DFT results

When the (11-20) surface plane of rhombohedral BaNiCu2 (R-3m, rhombohedral) (6.2 Å thick film) is calculated with HISS, the theoretical bandgap is 0.0 eV.

When the (110) surface plane of cubic MoCoSi (F-43m, cubic) (3.9 Å thick film) is calculated with PBEsol, the theoretical bandgap is 0.0 eV.

We ran PBEsol+DMFT on the (110) surface plane of cubic Hf2MoPd (Fm-3m, cubic) (11.5 Å thick film) and found that its theoretical bandgap is 0.0 eV.

We ran optB86b-vdW on Au2Ag3 (C2/m) and found that its theoretical bandgap is 0.0 eV.

We ran HSE06 on triclinic FePdNi3 (P-1, triclinic) and found that its theoretical bandgap is 0.0 eV.

When orthorhombic BaSnBi2 (Cmcm, orthorhombic) is calculated with PBEsol, the theoretical bandgap is 0.0 eV.

We ran HSE06 on the (101) surface of Zr5AlPb2 (I4/mcm) (4.9 Å film) and found that its theoretical bandgap is 0.0 eV.

We ran HSE06 on orthorhombic Hg4MgSe4Te (Imm2, orthorhombic) and found that its theoretical bandgap is 0.3 eV.

We ran HSEsol on Zr2V3IrGa2 (Imm2) and found that its theoretical bandgap is 0.0 eV.

When orthorhombic NiCu (Pmma, orthorhombic) is calculated with PBEsol+DMFT, the theoretical bandgap is 0.0 eV.

We ran HSE06 on the (110) surface plane of tetragonal Ta4Ru5Zn (P4/mmm, tetragonal) (8.9 Å thick film) and found that its theoretical bandgap is 0.0 eV.

When the (010) surface of Ba4GeBr4 (C2/m) (9.5 Å film) is calculated with HSE06, the theoretical bandgap is 0.8 eV.

When tetragonal BeAg2SnS4 (I-4, tetragonal) is calculated with HSE06, the theoretical bandgap is 2.2 eV.

We ran HSE06 on the (101) surface of HfPt2 (I4/mmm) (12.7 Å film) and found that its theoretical bandgap is 0.0 eV.

We ran HISS+SOC on the (001) surface of LaAs2 (P21/c) (20.3 Å film) and found that its theoretical bandgap is 0.7 eV.

We ran HSE06 on the (010) surface of Zr2Ti2C3 (C2/m) (4.8 Å film) and found that its theoretical bandgap is 0.0 eV.